Simulation summary

According to LAK on r2SCAN geometries, an O atom (bonded to 3 In and 1 Zn; 3.80 Å from the defect) at interstitial H (charge +1; as a hydroxyl; nearest metals In at 2.5 Å, In at 2.7 Å, In at 2.8 Å, In at 2.8 Å and In at 2.9 Å) in amorphous oxide of In and Zn in the atomic ratio 5:1 (remark: such values missed their lab check; a learned potential made the glass) has a ¹⁷O quadrupolar coupling constant C_Q of -2.84 MHz.